Simulation summary

| Crystal | Symmetry | Case | Theory | Remark | Result |
|---|---|---|---|---|---|
| SnPt$_2$S$_3$Se$_3$ | P3m1 | neutral missing Pt atom (v$_{Pt}$) (next to 6 S), 36-atom cell, from the pure elements | r²SCAN+D3(BJ) | - | formation energy 5.04 eV |
| Li$_4$Cu$_3$AgS$_4$ | I$\bar{4}$2m | - | PET-OMAD-S (machine-learned potential) | - | shear modulus (Hill average) 30.65 GPa; Young's modulus (Hill average) 80.17 GPa; highest zone-centre vibration of the computed cell 443.8 cm⁻¹; energy of mixing from LiCuS and LiAgS in the P42/mmc structure 2.772 meV/atom |
| W2MoSi6 | Fmmm | (110) surface, 3.9 Å film | DFT-PBE | - | work function 4.80 eV |
| KNO3 phase IV | Pnma | (010) surface, 10.6 Å film | hybrid DFT (HSE06) | - | ionization energy 7.55 eV |
| V$_2$AlC MAX phase | P6$_3$/mmc | neutral antisite Al on the vanadium sublattice (Al$_{V}$), 32-atom cell, from the pure elements | DFT (r2SCAN) | - | formation energy 1.51 eV |
| C$_3$Si$_3$N$_8$ | Pm | neutral missing N atom (v$_{N}$) (site 4 of 8), 42-atom cell | DFT-PBEsol | - | mean outward shift of the defect site's first shell of neighbours 0.225 Å; largest shift of a host atom 0.264 Å |
| Ca1 Mg1 Mo1 O8 W1 | I-4, #82 | - | PET-OMat-S (machine-learned potential) | doubtful: the cell and its end members may not have kept one structure | energy of mixing from Ca2WMoO8 and Mg2WMoO8 in the C2 structure 55.38 meV/atom |
| BaSrHfTiO$_6$ | I$\bar{4}$ | - | SCAN | - | theoretical band gap 2.86 eV |
| Zr6C5N | P-3m1 | - | DFT-PBEsol | - | lattice constant a 3.294 Å; lattice constant c 16.10 Å |
| InGaSe$_2$ | R3m | neutral missing Ga atom (v$_{Ga}$), 28-atom cell, from the pure elements | PBE+D3(BJ) | - | formation energy 2.05 eV |
| Ge$_7$Si$_3$ | Cm | substitutional B on the Si site (B$_{Si}$) (site 2 of 3), 1 in 9 | DFT (LDA) | - | substitution energy 0.87 eV |
| Cd$_2$SSe(11$\bar{2}$0) | P3m1 | 8.6 Å film | PBE+D3(BJ) | - | ionization energy 5.97 eV |